Computed values

Crystal, Case, Theory, Remark, Energetically favored charge state with the Fermi level at the top of the valence band of amorphous ZrO2 [e], Most stable charge state when EF lies at the CBM of a-ZrO2 [e]
oxygen-vacancy–fluorine complex near the interface of an amorphous ZrO2 film on amorphous Al2O3, "within non-crystalline Al2O3, 0.1 Å from interface no. 1", HISS, one site in one model; shallow levels aren't counted, 3, 0.00